First-principles data

AlN(10-10), with one OH on each top Al and one H on each top N, after replacing 1.1 OH per nm² by Cl, surface unit cell of 0.93 nm² by r²SCAN+rVV10 (remark: from a provisional projection; the starting surface has a lower form) -> mean Cl-Al ICOHP for added Cl bonded to 1 Al -6.95 eV, average Cl–Al ICOBI of added Cl atoms coordinated to 1 Al 0.79